NbF5 (Pmc21, no. 26) was studied in r2SCAN+rVV10, where its mean Bader atomic volume of niobium equals 8.8 Å^3 and its mean Bader atomic volume of fluorine equals 15.7 Å^3.